crystal  space group  functional  directional harmonic mean hole mass ⟨1/mh*⟩⁻¹ [m₀]
ordered Mg0.25Zn0.75O  No. 156  GLLB-SC  0.763